Calculated properties

| Crystal | Case | Theory | Result |
|---|---|---|---|
| L12 Ni₃Cu | (110) surface | r2SCAN | work function 4.5 eV |
| cation-ordered wurtzite Zn₃WN₄ | - | HSE06+D3 | formation energy -0.3 eV per atom |